Relaxed structures from a DFT study of CH3CHI adsorbed on Ru(0001) precovered with 1.9 (MeCp) per nm²

They can include metastable forms and reference structures, such as a clean host or a free molecule. Learned potentials proposed many of the starting structures, and made any amorphous part.

A slab (C20H25IRu100), relaxed in rev-vdW-DF2 with the first 50 atoms held:
146
Lattice="13.5531 0 0 -6.7765 11.7373 0 0 0 22.5" pbc="T T F"
Ru 0 1.565 6
Ru 2.711 1.565 6
Ru 5.421 1.565 6
Ru 8.132 1.565 6
Ru 10.842 1.565 6
Ru -1.355 3.912 6
Ru 1.355 3.912 6
Ru 4.066 3.912 6
Ru 6.777 3.912 6
Ru 9.487 3.912 6
Ru -2.711 6.26 6
Ru 0 6.26 6
Ru 2.711 6.26 6
Ru 5.421 6.26 6
Ru 8.132 6.26 6
Ru -4.066 8.607 6
Ru -1.355 8.607 6
Ru 1.355 8.607 6
Ru 4.066 8.607 6
Ru 6.776 8.607 6
Ru -5.421 10.955 6
Ru -2.711 10.955 6
Ru 0 10.955 6
Ru 2.711 10.955 6
Ru 5.421 10.955 6
Ru 1.355 0.782 8.138
Ru 4.066 0.782 8.138
Ru 6.777 0.782 8.138
Ru 9.487 0.782 8.138
Ru 12.198 0.782 8.138
Ru 0 3.13 8.138
Ru 2.711 3.13 8.138
Ru 5.421 3.13 8.138
Ru 8.132 3.13 8.138
Ru 10.843 3.13 8.138
Ru -1.355 5.477 8.138
Ru 1.355 5.477 8.138
Ru 4.066 5.477 8.138
Ru 6.777 5.477 8.138
Ru 9.487 5.477 8.138
Ru -2.711 7.825 8.138
Ru 0 7.825 8.138
Ru 2.711 7.825 8.138
Ru 5.421 7.825 8.138
Ru 8.132 7.825 8.138
Ru -4.066 10.172 8.138
Ru -1.355 10.172 8.138
Ru 1.355 10.172 8.138
Ru 4.066 10.172 8.138
Ru 6.777 10.172 8.138
Ru 10.848 1.561 10.239
Ru 0.003 1.566 10.275
Ru 2.715 1.567 10.27
Ru 5.419 1.571 10.258
Ru 8.135 1.573 10.27
Ru -1.362 3.919 10.282
Ru 1.364 3.912 10.26
Ru 4.062 3.907 10.272
Ru 6.776 3.914 10.284
Ru 9.476 3.911 10.271
Ru -2.717 6.267 10.289
Ru -0.008 6.269 10.274
Ru 2.707 6.258 10.266
Ru 5.422 6.256 10.287
Ru 8.126 6.265 10.266
Ru -4.074 8.612 10.257
Ru -1.361 8.61 10.258
Ru 1.357 8.611 10.252
Ru 4.067 8.602 10.281
Ru 6.777 8.607 10.276
Ru -2.708 10.946 10.277
Ru 5.421 10.946 10.283
Ru -5.416 10.955 10.289
Ru 0.003 10.957 10.275
Ru 2.709 10.959 10.287
Ru 1.381 0.76 12.321
Ru 4.082 0.79 12.32
Ru 6.749 0.817 12.316
Ru 12.208 0.765 12.321
Ru 0.001 3.112 12.342
Ru 5.412 3.126 12.324
Ru -1.388 5.48 12.316
Ru 4.09 5.471 12.315
Ru 6.765 5.483 12.33
Ru 9.466 5.506 12.323
Ru 2.687 7.807 12.317
Ru 8.128 7.799 12.325
Ru -4.085 10.176 12.326
Ru 1.36 10.167 12.323
Ru 6.806 10.198 12.34
Ru 9.479 0.77 12.374
Ru 10.822 3.131 12.355
Ru 1.386 5.472 12.373
Ru -2.724 7.829 12.439
Ru 0 7.818 12.371
Ru 5.427 7.809 12.384
Ru 4.057 10.149 12.36
Ru -1.353 10.204 12.373
Ru 2.724 3.12 12.456
Ru 8.106 3.148 12.461
H 6.896 10.497 14.314
C 10.399 1.595 14.411
C 0.311 4.49 14.413
C -0.306 9.313 14.426
C 9.049 1.068 14.48
C 8.144 2.236 14.546
C 1.789 2.676 14.531
C 0.363 3.037 14.462
C 10.356 3.058 14.467
C 1.66 5.024 14.493
C -1.97 7.655 14.532
C -0.504 7.872 14.475
C -2.611 8.944 14.51
C -1.583 10.005 14.512
C 8.927 3.439 14.574
C 2.588 3.87 14.592
H 11.273 1.012 14.727
H -0.577 5.058 14.712
I 4.307 8.728 14.746
H 0.632 9.786 14.744
H 2.127 1.718 14.935
H 9.021 5.588 14.923
H -3.611 9.122 14.913
H 4.098 0.06 15.04
H 8.82 0.121 14.973
H 7.146 2.182 14.986
H -0.401 2.441 14.966
H 11.11 3.614 15.034
H 1.889 5.958 15.013
H -2.415 6.785 15.019
H 0.19 7.236 15.028
H 4.468 4.852 15.062
H 5.863 0.205 15.196
H 7.435 4.864 15.243
H 7.484 9.056 15.235
H 4.494 3.084 15.254
C 8.518 4.684 15.315
C -1.762 11.255 15.334
C 3.868 3.981 15.378
C 6.952 10.002 15.414
C 5.65 9.863 16.021
H -5.952 10.713 15.955
H 5.11 10.779 16.301
H 8.791 4.587 16.384
H -1.838 11.006 16.409
H 3.636 4.102 16.453

A slab (C20H25IRu100), relaxed in rev-vdW-DF2 with the first 50 atoms held:
146
Lattice="13.5531 0 0 -6.7765 11.7373 0 0 0 22.5" pbc="T T F"
Ru 0 1.565 6
Ru 2.711 1.565 6
Ru 5.421 1.565 6
Ru 8.132 1.565 6
Ru 10.842 1.565 6
Ru -1.355 3.912 6
Ru 1.355 3.912 6
Ru 4.066 3.912 6
Ru 6.777 3.912 6
Ru 9.487 3.912 6
Ru -2.711 6.26 6
Ru 0 6.26 6
Ru 2.711 6.26 6
Ru 5.421 6.26 6
Ru 8.132 6.26 6
Ru -4.066 8.607 6
Ru -1.355 8.607 6
Ru 1.355 8.607 6
Ru 4.066 8.607 6
Ru 6.776 8.607 6
Ru -5.421 10.955 6
Ru -2.711 10.955 6
Ru 0 10.955 6
Ru 2.711 10.955 6
Ru 5.421 10.955 6
Ru 1.355 0.782 8.138
Ru 4.066 0.782 8.138
Ru 6.777 0.782 8.138
Ru 9.487 0.782 8.138
Ru 12.198 0.782 8.138
Ru 0 3.13 8.138
Ru 2.711 3.13 8.138
Ru 5.421 3.13 8.138
Ru 8.132 3.13 8.138
Ru 10.843 3.13 8.138
Ru -1.355 5.477 8.138
Ru 1.355 5.477 8.138
Ru 4.066 5.477 8.138
Ru 6.777 5.477 8.138
Ru 9.487 5.477 8.138
Ru -2.711 7.825 8.138
Ru 0 7.825 8.138
Ru 2.711 7.825 8.138
Ru 5.421 7.825 8.138
Ru 8.132 7.825 8.138
Ru -4.066 10.172 8.138
Ru -1.355 10.172 8.138
Ru 1.355 10.172 8.138
Ru 4.066 10.172 8.138
Ru 6.777 10.172 8.138
Ru 5.418 10.937 10.232
Ru 0.01 1.568 10.277
Ru 2.71 1.574 10.26
Ru 5.417 1.572 10.269
Ru 8.132 1.565 10.263
Ru 10.838 1.568 10.278
Ru -1.353 3.913 10.28
Ru 1.36 3.915 10.274
Ru 4.063 3.905 10.28
Ru 6.771 3.915 10.275
Ru 9.494 3.916 10.286
Ru 5.425 6.248 10.276
Ru -2.706 6.274 10.267
Ru 0.004 6.263 10.255
Ru 2.707 6.258 10.269
Ru 8.128 6.265 10.264
Ru -4.069 8.603 10.29
Ru -1.358 8.604 10.272
Ru 1.36 8.618 10.288
Ru 4.072 8.622 10.279
Ru 6.777 8.612 10.28
Ru -5.428 10.946 10.269
Ru -2.708 10.953 10.267
Ru 0.001 10.961 10.272
Ru 2.723 10.965 10.278
Ru 4.07 0.78 12.34
Ru 12.209 0.769 12.322
Ru -0.012 3.149 12.311
Ru 10.877 3.15 12.328
Ru 5.417 3.158 12.318
Ru 8.141 3.152 12.347
Ru 1.347 5.464 12.315
Ru 4.064 5.467 12.334
Ru 6.81 5.495 12.328
Ru 9.463 5.497 12.316
Ru 5.447 7.79 12.346
Ru 8.11 7.846 12.335
Ru 2.727 7.855 12.341
Ru -4.11 10.152 12.327
Ru -1.351 10.166 12.319
Ru 1.394 10.175 12.312
Ru 1.355 0.799 12.376
Ru 6.791 0.774 12.384
Ru 9.473 0.813 12.43
Ru -1.351 5.496 12.374
Ru -2.737 7.858 12.444
Ru 0.021 7.853 12.392
Ru 4.054 10.177 12.409
Ru 6.794 10.155 12.401
Ru 2.706 3.117 12.457
C 5.432 10.844 13.802
H 12.147 0.323 14.021
C 2.54 0.3 14.437
C 6.962 1.987 14.431
C 7.34 0.594 14.505
C 3.802 1.03 14.46
C 1.444 1.232 14.511
C 3.441 2.461 14.539
C 8.165 2.814 14.478
C -1.411 6.133 14.474
C -0.182 6.943 14.456
C -2.544 7.083 14.549
C -0.533 8.344 14.47
C -2.013 8.425 14.503
C 8.817 0.557 14.59
C 9.306 1.899 14.61
C 2.014 2.593 14.598
I 4.033 6.957 14.612
H 11.081 3.18 14.689
H -4.329 10.983 14.725
H 5.998 2.371 14.762
H 0.773 6.571 14.83
H 9.316 5.766 14.891
H 0.108 9.105 14.921
H 4.666 0.625 14.992
H 0.486 0.994 14.973
H 4.101 3.227 14.954
H 0.266 3.799 15.034
H 8.162 3.774 15.001
H -2.54 9.271 14.953
H 2.584 11.45 15.017
H -0.056 11.568 14.98
H -1.449 5.226 15.088
H 8.974 7.482 15.191
C 10.572 2.372 15.262
H 1.823 4.628 15.303
C -3.803 6.708 15.281
H 5.641 9.318 15.325
C 5.523 10.406 15.257
H 11.301 1.565 15.404
C 1.304 3.663 15.382
H 4.618 10.689 15.83
H 6.39 10.868 15.765
H 10.324 2.805 16.25
H -3.58 6.547 16.354
H 1.268 3.377 16.451

A slab (C20H25IRu100), relaxed in rev-vdW-DF2 with the first 50 atoms held:
146
Lattice="13.5531 0 0 -6.7765 11.7373 0 0 0 22.5" pbc="T T F"
Ru 0 1.565 6
Ru 2.711 1.565 6
Ru 5.421 1.565 6
Ru 8.132 1.565 6
Ru 10.842 1.565 6
Ru -1.355 3.912 6
Ru 1.355 3.912 6
Ru 4.066 3.912 6
Ru 6.777 3.912 6
Ru 9.487 3.912 6
Ru -2.711 6.26 6
Ru 0 6.26 6
Ru 2.711 6.26 6
Ru 5.421 6.26 6
Ru 8.132 6.26 6
Ru -4.066 8.607 6
Ru -1.355 8.607 6
Ru 1.355 8.607 6
Ru 4.066 8.607 6
Ru 6.776 8.607 6
Ru -5.421 10.955 6
Ru -2.711 10.955 6
Ru 0 10.955 6
Ru 2.711 10.955 6
Ru 5.421 10.955 6
Ru 1.355 0.782 8.138
Ru 4.066 0.782 8.138
Ru 6.777 0.782 8.138
Ru 9.487 0.782 8.138
Ru 12.198 0.782 8.138
Ru 0 3.13 8.138
Ru 2.711 3.13 8.138
Ru 5.421 3.13 8.138
Ru 8.132 3.13 8.138
Ru 10.843 3.13 8.138
Ru -1.355 5.477 8.138
Ru 1.355 5.477 8.138
Ru 4.066 5.477 8.138
Ru 6.777 5.477 8.138
Ru 9.487 5.477 8.138
Ru -2.711 7.825 8.138
Ru 0 7.825 8.138
Ru 2.711 7.825 8.138
Ru 5.421 7.825 8.138
Ru 8.132 7.825 8.138
Ru -4.066 10.172 8.138
Ru -1.355 10.172 8.138
Ru 1.355 10.172 8.138
Ru 4.066 10.172 8.138
Ru 6.777 10.172 8.138
Ru 8.129 1.561 10.248
Ru 0.005 1.57 10.265
Ru 2.71 1.567 10.268
Ru 5.417 1.565 10.265
Ru 10.843 1.567 10.264
Ru -1.352 3.905 10.295
Ru 1.364 3.903 10.273
Ru 4.061 3.914 10.268
Ru 6.775 3.917 10.278
Ru 9.49 3.907 10.272
Ru -2.708 6.25 10.272
Ru -0.001 6.252 10.279
Ru 2.716 6.264 10.251
Ru 5.429 6.263 10.282
Ru 8.134 6.262 10.278
Ru -4.064 8.614 10.268
Ru -1.352 8.615 10.256
Ru 1.352 8.609 10.277
Ru 4.068 8.605 10.274
Ru 6.777 8.613 10.282
Ru -0.008 10.947 10.278
Ru -5.415 10.957 10.28
Ru -2.707 10.951 10.274
Ru 2.713 10.96 10.277
Ru 5.428 10.956 10.28
Ru 1.346 0.79 12.325
Ru 4.074 0.759 12.316
Ru 6.763 0.773 12.316
Ru 12.232 0.788 12.32
Ru 0.02 3.129 12.329
Ru 5.412 3.124 12.345
Ru -1.317 5.448 12.335
Ru 1.355 5.479 12.311
Ru 6.806 5.523 12.324
Ru 9.462 5.481 12.323
Ru -2.734 7.815 12.335
Ru 2.685 7.814 12.315
Ru 8.123 7.811 12.323
Ru -4.072 10.206 12.323
Ru 1.364 10.185 12.312
Ru 6.827 10.202 12.338
Ru 9.487 0.787 12.367
Ru 2.709 3.115 12.446
Ru 8.131 3.14 12.38
Ru 10.875 3.149 12.448
Ru 4.063 5.479 12.397
Ru 0.023 7.834 12.377
Ru 5.427 7.841 12.384
Ru 4.061 10.176 12.353
Ru -1.34 10.168 12.464
H 7.024 10.446 14.33
C 8.411 1.997 14.432
C -1.308 7.295 14.422
C 9.686 1.28 14.473
C 5.008 3.36 14.457
C 8.655 3.421 14.481
C 10.123 3.6 14.531
C 4.871 4.827 14.461
C 3.474 5.168 14.525
C -2.575 8.007 14.464
C -0.218 8.243 14.505
C -2.246 9.436 14.527
C 10.75 2.305 14.565
C 3.638 2.813 14.567
C 2.712 3.904 14.57
C -0.814 9.602 14.594
H -1.201 6.24 14.704
I 4.362 8.819 14.739
H 3.967 0.672 14.759
H 7.476 1.537 14.757
H 5.665 5.495 14.807
H 12.523 1.092 14.915
H -3.466 7.593 14.941
H -2.949 10.171 14.926
H 9.784 0.339 15.024
H 5.81 2.893 15.04
H 1.713 3.838 15.004
H 7.971 4.127 14.957
H 10.585 4.485 14.977
H 3.093 6.086 14.969
H 0.719 8.007 15.015
H 7.587 8.931 15.131
H 0.912 10.797 15.12
H 2.325 1.209 15.203
C 3.388 1.491 15.234
H -0.796 2.834 15.188
C 12.034 2.011 15.292
H -0.652 11.624 15.349
C 7.098 9.883 15.392
C -0.138 10.656 15.429
C 5.814 9.752 16.042
H -5.759 10.527 15.956
H 3.718 1.541 16.291
H 11.824 1.856 16.368
H 5.332 10.668 16.412
H -0.138 10.351 16.493

A slab (C20H25IRu100), relaxed in rev-vdW-DF2 with the first 50 atoms held:
146
Lattice="13.5531 0 0 -6.7765 11.7373 0 0 0 22.5" pbc="T T F"
Ru 0 1.565 6
Ru 2.711 1.565 6
Ru 5.421 1.565 6
Ru 8.132 1.565 6
Ru 10.842 1.565 6
Ru -1.355 3.912 6
Ru 1.355 3.912 6
Ru 4.066 3.912 6
Ru 6.777 3.912 6
Ru 9.487 3.912 6
Ru -2.711 6.26 6
Ru 0 6.26 6
Ru 2.711 6.26 6
Ru 5.421 6.26 6
Ru 8.132 6.26 6
Ru -4.066 8.607 6
Ru -1.355 8.607 6
Ru 1.355 8.607 6
Ru 4.066 8.607 6
Ru 6.776 8.607 6
Ru -5.421 10.955 6
Ru -2.711 10.955 6
Ru 0 10.955 6
Ru 2.711 10.955 6
Ru 5.421 10.955 6
Ru 1.355 0.782 8.138
Ru 4.066 0.782 8.138
Ru 6.777 0.782 8.138
Ru 9.487 0.782 8.138
Ru 12.198 0.782 8.138
Ru 0 3.13 8.138
Ru 2.711 3.13 8.138
Ru 5.421 3.13 8.138
Ru 8.132 3.13 8.138
Ru 10.843 3.13 8.138
Ru -1.355 5.477 8.138
Ru 1.355 5.477 8.138
Ru 4.066 5.477 8.138
Ru 6.777 5.477 8.138
Ru 9.487 5.477 8.138
Ru -2.711 7.825 8.138
Ru 0 7.825 8.138
Ru 2.711 7.825 8.138
Ru 5.421 7.825 8.138
Ru 8.132 7.825 8.138
Ru -4.066 10.172 8.138
Ru -1.355 10.172 8.138
Ru 1.355 10.172 8.138
Ru 4.066 10.172 8.138
Ru 6.777 10.172 8.138
Ru 1.366 3.921 10.235
Ru 5.427 10.959 10.239
Ru 10.845 1.542 10.279
Ru -0.001 1.564 10.273
Ru 2.704 1.581 10.28
Ru 5.42 1.567 10.274
Ru 8.125 1.561 10.272
Ru -1.343 3.928 10.256
Ru 4.068 3.916 10.266
Ru 6.776 3.916 10.273
Ru 9.476 3.916 10.294
Ru -2.721 6.261 10.277
Ru -0.012 6.259 10.267
Ru 2.719 6.257 10.264
Ru 5.418 6.251 10.287
Ru 8.131 6.265 10.268
Ru -4.075 8.607 10.252
Ru -1.36 8.614 10.282
Ru 1.353 8.609 10.28
Ru 4.055 8.596 10.279
Ru 6.787 8.608 10.288
Ru -5.409 10.965 10.261
Ru -2.714 10.954 10.258
Ru -0.001 10.962 10.264
Ru 2.708 10.959 10.271
Ru 1.403 0.78 12.33
Ru 4.03 0.796 12.316
Ru 2.7 3.102 12.316
Ru 5.413 3.145 12.319
Ru 8.094 3.139 12.33
Ru 10.865 3.11 12.31
Ru 6.775 5.444 12.327
Ru 2.715 7.811 12.348
Ru 5.457 7.827 12.327
Ru 8.149 7.832 12.319
Ru -0.022 7.85 12.312
Ru -4.056 10.204 12.313
Ru -1.386 10.184 12.317
Ru 4.09 10.191 12.323
Ru 6.806 10.211 12.326
Ru 6.726 0.801 12.427
Ru 9.47 0.801 12.423
Ru 12.216 0.841 12.382
Ru -0.031 3.099 12.378
Ru -1.381 5.503 12.367
Ru 1.337 5.453 12.368
Ru -2.713 7.844 12.427
Ru 1.341 10.196 12.365
Ru 4.063 5.466 12.46
Ru 9.459 5.472 12.451
C -1.165 2.24 13.897
H 11.377 2.806 14.105
C 1.513 6.675 14.428
C 7.275 1.265 14.534
C 8.751 1.316 14.505
C 1.709 5.248 14.512
C 10.311 5.242 14.541
C -1.887 5.826 14.459
C -2.104 7.294 14.499
C 2.805 7.348 14.461
C -3.519 7.563 14.535
C 1.303 10.777 14.478
C 0.094 11.625 14.549
C 2.454 11.7 14.5
C 3.161 5.004 14.613
C 3.817 6.275 14.564
C 9.317 6.27 14.6
I 5.638 9.473 14.611
H 0.584 7.173 14.717
H -1.579 10.223 14.718
H 9.312 2.146 14.935
H 0.985 4.556 14.945
H -1.373 7.985 14.922
H -3.95 8.478 14.948
H 3.429 11.41 14.888
H 6.667 2.064 14.962
H 3.258 2.863 15.013
H 10.125 4.254 14.963
H 4.804 6.438 14.997
H 7.262 6.836 15.045
H 2.933 8.296 14.989
H -1.082 5.383 15.058
H 1.333 9.851 15.065
H 4.812 0.158 15.173
H 7.613 5.099 15.226
C -1.169 11.136 15.2
H 0.285 1.398 15.264
C -0.67 1.943 15.3
H 4.791 3.737 15.253
C 3.699 3.813 15.36
C 8.027 6.111 15.361
H 12.16 1.325 15.865
H -0.512 2.872 15.884
H -0.962 10.87 16.255
H 3.459 3.922 16.436
H 8.212 6.267 16.441
